Calculated properties

Calculations on TaSn2ReS8 [P2/m] with r2SCAN+D3(BJ) yield a near-Fermi-level density of states (DOS, window half-width ≈ 0.4 eV) of 0.484 states/eV per atom.
Calculations on corundum-type V2O3 [R-3c, rhombohedral] (-1.5% uniaxial strain along [0001]) with PET-OMat-S (machine-learned potential) (remark: doubtful: it relaxed to a cell whose proportions differ from the given one's by over 8%) yield a strain energy of 1.489 meV atom⁻¹ and an applied uniaxial stress (σ > 0 for tension) of -2.835 GPa.
Calculations on indium selenide (InSe) [F-43m, cubic] with r2SCAN+D4 yield a near-Fermi-level density of states (DOS, window half-width ≈ 0.2 eV) of 0.585 states/eV per atom, a Fermi-surface average of vF of 4.869 10⁵ m/s and a relative energy vs. the R3m polymorph of 342.6 meV atom⁻¹.
With AM05, we obtain for barium strontium hafnium oxide (BaSrHf2O6) [Fm-3m, cubic] (-1.2% biaxial strain in the (001) plane) a theoretical lowest direct bandgap of 3.671 eV.